rev-vdW-DF2 gives an ordered monolayer of the carboxylic acid C13H23F3O2 (R-COOH → RCOO* + ½ H2, R = 12,12,12-trifluorododecyl) on clean Ag(111) (grafting density 3.97 molecules/nm², 2 per simulation cell) (remark: this kind of calculation missed its lab check) a ML thickness (top atom of uncoated substrate to top atom of film, leaving out H) of 14.8 Å.